Calculations on an O atom (neighbours Ga at 1.88 Å (which has 4 O), Zn at 1.98 Å (4 O), In at 2.24 Å (7 O); 2.75 Å from the defect) at an O vacancy (charge +1; the missing O was bonded to 1 In, 2 Ga and 1 Zn; nearest metals Ga at 1.8 Å, Ga at 1.9 Å, In at 2.7 Å, Zn at 2.9 Å and Zn at 3.7 Å) in amorphous InGaZnO$_4$ with a low mass density of 5.24 g cm⁻³ with HSE06 on r2SCAN geometries (remark: a learned potential made the glass; this form is never the stable one in HSE06) yield an integrated s spin density within the atom's PAW sphere of 0.004 electrons and a p spin population ρ$_p$ inside the atom's PAW sphere of 0.056 electrons.